Calculated properties

A Ga_Ge center (site 1 of 3) in ordered Ge1.5Si1.5C2 (space group No. 44) (1 in 15) was studied in LDA, where its electronic density of states near the Fermi level (within about 0.4 eV) equals 0.113 states/eV per atom.

An Ir_Pt center (site 1 of 3) in platinous sulfide (space group No. 84) (1 in 16) was studied in MGGAC, where its net spin magnetic moment per cell equals 1.001 Bohr magnetons and its largest local magnetic moment (spin contribution) equals 0.789 Bohr magnetons.

RuAgCsCl6 (space group No. 149) was studied in HSE06 (remark: doubtful: the cells may be in different spin or electronic states, so their differences needn't come from the stated change), where its computed VBM–CBM gap equals 0.34 eV.

Within mBEEF, MnScGe (space group No. 139) (remark: doubtful: it includes the strain energy of another functional's geometry) is found to have a formation energy per atom of -0.50 eV atom⁻¹.

ordered InSe0.875S0.125 (space group No. 160) was studied in MACE-MPA-0+D3(BJ) (machine-learned potential), where its V/N equals 29.9 Å³ per atom.

A Sb_P center in silver zinc phosphate (space group No. 82) (1 in 5) was studied in HSE06, where its computed maximum gap around the Fermi energy equals 3.083 eV and its computed energy gap between occupied and unoccupied states equals 3.083 eV.

MgZn2-type Ag2K was studied in LDA, where its electronic density of states near the Fermi level (within about 0.4 eV) equals 0.265 states/eV per atom.

Cu2Ca2Si (space group No. 15) was studied in PBEsol, where its min. optical phonon freq. at Γ (imag. as negative) equals 101.0 cm-1.

Within M08-HX, a P_As (q = 0) center (next to 4 In) in AlIn7P4As4 (space group No. 35) (32-atom cell) is found to have a computed maximum gap around the Fermi energy of 3.300 eV and a computed energy gap between occupied and unoccupied states of 3.300 eV.

Within PBEsol, an AgLaMgSi2(100) slab (space group No. 119) (4.2 Å film) is found to have an electronic density of states near the Fermi level (within about 0.2 eV) of 0.504 states/eV per atom.

Within HSEsol, a Sc4Y5Mg(110) slab (space group No. 123) (9.7 Å film) (remark: doubtful: it includes the strain energy of another functional's geometry) is found to have a specific surface energy of 1.11 J m⁻².

an AuTaHf2(110) slab (space group No. 123) (9.5 Å film) was studied in r2SCAN, where its work function Φ equals 4.19 eV.

Within HSE06, the (110) surface of Sc8C2O (space group C2/m) (11.2 Å film) is found to have a computed VBM–CBM gap of 0.00 eV.

Within r2SCAN, Be substituting for Cr in TiCr2 (space group Fd-3m) (1 in 16) is found to have an electronic density of states near the Fermi level (within about 0.4 eV) of 0.772 states/eV per atom.

A Ge_Al center (site 1 of 2) in alpha′-aluminum trihydride (1 in 18) was studied in WC (remark: doubtful: it includes the strain energy of another functional's geometry), where its substitution energy equals 2.41 eV.

Within PBEsol, In3BN4 (space group No. 186) is found to have a formation energy per atom of -0.11 eV atom⁻¹.